YPdAuSi2 (I-4m2); PBEsol with spin–orbit coupling; electron-phonon resistivity at 300 K 13.0 μΩ-cm
Nb$_{5}$Sb$_{4}$ (I4/m); r2SCAN; electron-phonon resistivity at 300 K 53.0 μΩ-cm
TiTa$_{5}$Ir$_{2}$ (P$\bar{4}$m2); r2SCAN; electron-phonon resistivity at 300 K 24.0 μΩ-cm
TbMgCo4 (F-43m); PBEsol; electron-phonon resistivity at 300 K 20.0 μΩ-cm